First-principles data

| compound | system | theory | remark | result |
|---|---|---|---|---|
| β-Ga2O3 (C2/m) containing Ta_Ga defects at 9.5×10²⁰ cm⁻³ (2.5% of all Ga sites) | periodic array of neutral dopants, site beside 6 O, at the undoped r2SCAN lattice, no spin-orbit coupling | LAK on r2SCAN geometries | not checked against measurements | Fermi level position above the CBM (pristine host, same electron density, compensating jellium) 1.026 eV |
| InGaZnO4 (space group R3m) with 6.25% Ge substitution on the Ga sublattice (7.7×10²⁰ cm⁻³) | crystal with Ga and Zn in separate layers, periodic array of neutral dopants, at the undoped r2SCAN lattice, no spin-orbit coupling | LAK on r2SCAN geometries | not checked against measurements | rigid-band Fermi level above the CBM of the pristine host at the same electron density 0.971 eV; g(EF) of the undoped host in the rigid-band model at equal electron concentration 1.5e+21 per eV per cm³ |
| bulk GaAs (F-43m) in which 1.56% of the gallium sites are occupied by germanium (impurity density 3.4×10²⁰ cm⁻³) | periodic array of neutral dopants, at the undoped r2SCAN lattice, no spin-orbit coupling | DFT (r2SCAN) | not checked against measurements; the Fermi level is uncertain; the sampled k-points may miss some valleys | Fermi energy measured from the bottom of the conduction band 0.712 eV |
| P63mc phase of ZnO incorporating 2.6×10²¹ Si atoms per cm³ in place of 6.25% of its Zn atoms | periodic array of neutral dopants, at the undoped r2SCAN lattice, no spin-orbit coupling | DFT (r2SCAN) | not checked against measurements | Fermi level position above the CBM (pristine host, same electron density, compensating jellium) 2.436 eV |
| Ge (Fd-3m) doped with 0.463 at.% substitutional As (2.0×10²⁰ cm⁻³) | periodic array of neutral dopants, at the undoped r2SCAN lattice, no spin-orbit coupling, conduction band edge taken at L | TASK on r2SCAN geometries | not checked against measurements | rigid-band Fermi level above the CBM of the pristine host at the same electron density 0.199 eV; g(EF) of the undoped host in the rigid-band model at equal electron concentration 1.6e+21 per eV per cm³ |
| Si (Fd-3m) with Sb on 1.85% of the Si sites (9.2×10²⁰ cm⁻³) | periodic array of neutral dopants, at the undoped r2SCAN lattice, no spin-orbit coupling | DFT (r2SCAN) | not checked against measurements | Fermi energy measured from the bottom of the conduction band 0.260 eV |
| Si (Fd-3m) doped with 0.781 at.% substitutional Bi (3.9×10²⁰ cm⁻³) | periodic array of neutral dopants, at the undoped r2SCAN lattice, no spin-orbit coupling | HSE06 on r2SCAN geometries | not checked against measurements | Fermi level position above the CBM (pristine host, same electron density, compensating jellium) 0.167 eV |
| 4H-SiC (P63mc) with As on 0.781% of the Si sites (3.8×10²⁰ cm⁻³) | periodic array of neutral dopants, site beside 4 C (quasi-cubic), at the undoped r2SCAN lattice, site symmetry 3m, no spin-orbit coupling | TASK on r2SCAN geometries | not checked against measurements; another form is close in energy, and other methods may prefer it | rigid-band Fermi level above the CBM of the pristine host at the same electron density 0.245 eV; g(EF) of the undoped host in the rigid-band model at equal electron concentration 3e+21 per eV per cm³ |
| In2O3 (Ia-3) with Hf on 3.12% of the In sites (9.5×10²⁰ cm⁻³) | periodic array of neutral dopants, site beside 6 O, at the undoped r2SCAN lattice, site symmetry 2, no spin-orbit coupling | HSE06 on r2SCAN geometries | not checked against measurements; another form is close in energy, and other methods may prefer it | Fermi energy measured from the bottom of the conduction band 1.192 eV |
| GaN (P63mc) with O on 2.78% of the N sites (1.2×10²¹ cm⁻³) | periodic array of neutral dopants, at the undoped r2SCAN lattice, no spin-orbit coupling | LAK on r2SCAN geometries | not checked against measurements | Fermi level position above the CBM (pristine host, same electron density, compensating jellium) 1.304 eV |
| P63mc phase of ZnO incorporating 2.6×10²¹ B atoms per cm³ in place of 6.25% of its Zn atoms | periodic array of neutral dopants, at the undoped r2SCAN lattice, no spin-orbit coupling | HSE06 on r2SCAN geometries | not checked against measurements; the Fermi level is uncertain | Fermi energy measured from the bottom of the conduction band 1.615 eV |
| InGaZnO4 (R3m) with Hf on 25% of the Zn sites (3.1×10²¹ cm⁻³) | crystal with Ga and Zn in separate layers, periodic array of neutral dopants, at the undoped r2SCAN lattice, no spin-orbit coupling | HSE06 on r2SCAN geometries | not checked against measurements | rigid-band Fermi level above the CBM of the pristine host at the same electron density 2.748 eV; g(EF) of the undoped host in the rigid-band model at equal electron concentration 5.3e+21 per eV per cm³ |
| P63mc phase of ZnO incorporating 2.6×10²¹ Ga atoms per cm³ in place of 6.25% of its Zn atoms | periodic array of neutral dopants, at the undoped r2SCAN lattice, no spin-orbit coupling | LAK on r2SCAN geometries | not checked against measurements | rigid-band Fermi level above the CBM of the pristine host at the same electron density 1.737 eV; g(EF) of the undoped host in the rigid-band model at equal electron concentration 3.3e+21 per eV per cm³ |
| Hf-substituted InGaZnO4 (R3m, 25% of the In sublattice, 3.1×10²¹ cm⁻³) | crystal with Ga and Zn in separate layers, periodic array of neutral dopants, at the undoped r2SCAN lattice, no spin-orbit coupling | HSE06 on r2SCAN geometries | not checked against measurements | Fermi level position above the CBM (pristine host, same electron density, compensating jellium) 2.116 eV |
| InGaZnO4 (R3m) with F on 2.78% of the O sites (1.4×10²¹ cm⁻³) | crystal with Ga and Zn in separate layers, periodic array of neutral dopants, site beside 1 Ga and 3 Zn, at the undoped r2SCAN lattice, site symmetry m, no spin-orbit coupling | HSE06 on r2SCAN geometries | not checked against measurements; another form is close in energy, and other methods may prefer it | rigid-band Fermi level above the CBM of the pristine host at the same electron density 1.329 eV; g(EF) of the undoped host in the rigid-band model at equal electron concentration 2e+21 per eV per cm³ |
| 4H-SiC (P63mc) with N on 1.56% of the C sites (7.6×10²⁰ cm⁻³) | periodic array of neutral dopants, site beside 4 Si (quasi-cubic), at the undoped r2SCAN lattice, site symmetry 3m, no spin-orbit coupling | LAK on r2SCAN geometries | not checked against measurements; another form is close in energy, and other methods may prefer it; the Fermi level is uncertain | Fermi energy measured from the bottom of the conduction band 0.284 eV |
| heavily phosphorus-doped Si3Ge (P-4m2, doping concentration 7.5 × 10²⁰ cm⁻³, 6.25% of the Ge sublattice) | ordered alloy, periodic array of neutral dopants, at the undoped r2SCAN lattice, no spin-orbit coupling | LAK on r2SCAN geometries | not checked against measurements; the sampled k-points may miss some valleys | Fermi level position above the CBM (pristine host, same electron density, compensating jellium) 0.359 eV |
| 3C-SiC:Bi (F-43m, [Bi] = 1.5×10²¹ cm⁻³, 3.12% of C sites) | periodic array of neutral dopants, at the undoped r2SCAN lattice, no spin-orbit coupling | LAK on r2SCAN geometries | not checked against measurements | Fermi level position above the CBM (pristine host, same electron density, compensating jellium) 0.631 eV |
| In2O3 (cubic, Ia-3) with 4.17% H occupancy of the O sublattice (1.9×10²¹ cm⁻³) | periodic array of neutral dopants, at the undoped r2SCAN lattice, no spin-orbit coupling | HSE06 on r2SCAN geometries | not checked against measurements; the Fermi level is uncertain | Fermi energy measured from the bottom of the conduction band 1.283 eV |
| monoclinic β-Ga2O3 (C2/m) with 2.78% of the O atoms replaced by I (1.6×10²¹ cm⁻³) | periodic array of neutral dopants, site beside 3 Ga (1 of them tetrahedral), at the undoped r2SCAN lattice, no spin-orbit coupling | LAK on r2SCAN geometries | not checked against measurements; forms that distort the whole host were lower | rigid-band Fermi level above the CBM of the pristine host at the same electron density 1.339 eV; g(EF) of the undoped host in the rigid-band model at equal electron concentration 2.3e+21 per eV per cm³ |
| Si3Ge:Bi (P-4m2, [Bi] = 2.5×10²⁰ cm⁻³, 0.694% of Si sites) | ordered alloy, periodic array of neutral dopants, site beside 2 Si and 2 Ge, at the undoped r2SCAN lattice, site symmetry mm2, no spin-orbit coupling | DFT (r2SCAN) | not checked against measurements; another form is close in energy, and other methods may prefer it; the sampled k-points may miss some valleys | Fermi level position above the CBM (pristine host, same electron density, compensating jellium) 0.252 eV |
| heavily phosphorus-doped Si3Ge (P-4m2, doping concentration 2.5 × 10²⁰ cm⁻³, 0.694% of the Si sublattice) | ordered alloy, periodic array of neutral dopants, site beside 4 Si, at the undoped r2SCAN lattice, site symmetry -42m, no spin-orbit coupling | LAK on r2SCAN geometries | not checked against measurements; another form is close in energy, and other methods may prefer it; the sampled k-points may miss some valleys | Fermi level position above the CBM (pristine host, same electron density, compensating jellium) 0.225 eV |
| P63mc 4H-SiC with 2.78% Sb occupancy of the C sublattice (1.3×10²¹ cm⁻³) | periodic array of neutral dopants, site beside 4 Si (hexagonal), at the undoped r2SCAN lattice, site symmetry 3m, no spin-orbit coupling | LAK on r2SCAN geometries | not checked against measurements; another form is close in energy, and other methods may prefer it | rigid-band Fermi level above the CBM of the pristine host at the same electron density 0.370 eV; g(EF) of the undoped host in the rigid-band model at equal electron concentration 7.9e+21 per eV per cm³ |
| InGaZnO4 (R3m) with Nb on 25% of the Zn sites (3.1×10²¹ cm⁻³) | crystal with Ga and Zn in separate layers, periodic array of neutral dopants, at the undoped r2SCAN lattice, no spin-orbit coupling | DFT (r2SCAN) | not checked against measurements | rigid-band Fermi level above the CBM of the pristine host at the same electron density 1.979 eV; g(EF) of the undoped host in the rigid-band model at equal electron concentration 3.4e+21 per eV per cm³ |